DFT results

BaSrCa3O5 in Cm was studied in DFT-PBEsol, where its static dielectric constant equals 29.9.
Within DFT (LDA), Sn2PbSi in I-42d is found to have an elastic Debye temperature of 230.7 K.
Mg2W3O8 in P63mc was studied in DFT-PBEsol (remark: doubtful: the cells may differ in a second way, such as a distortion that only some of them made, so their differences needn't come from the stated change), where its formation energy equals -2.26 eV/atom.
Within PET-OMAD-S (machine-learned potential), GaGeSb in P-3m1 is found to have a lowest optical phonon at the zone centre (negative if imaginary) of 35.41 cm⁻¹.
GeHgSeTe in P-6m2 was studied in r2SCAN+rVV10 (remark: without LO-TO splitting), where its highest zone-center phonon equals 168 cm-1.
Within HSE12s+SOC, Ta2Nb2CN in P3m1 is found to have a calculated band gap of 0.00 eV.
Within DFT-PBEsol, Lu2Y2GaN5 in R-3m (remark: doubtful) is found to have a static dielectric constant of 66.6.
MgSc2GeO6 in R3 was studied in AM05, where its volume equals 10.7 Å³/atom.